{"formula": "monoclinic hafnium dioxide", "case": "Os_Hf, total magnetic moment 0 μB for q = -2 and 1 μB for q = -3", "xc": "r2SCAN", "remark": "a lower electronic state was found; one charge is never the lowest (negative U); one vibration describes it poorly; the carrier changes its orbital on the way; the host also self-traps holes; from an extrapolated curve; such barriers missed their lab check, and real ones can be far lower", "hole capture barrier Eb (classical, CCD, initial charge state q = -3) [eV]": 1.33, "Marcus activation energy for hole capture by the defect in charge state -3 [eV]": 0.35}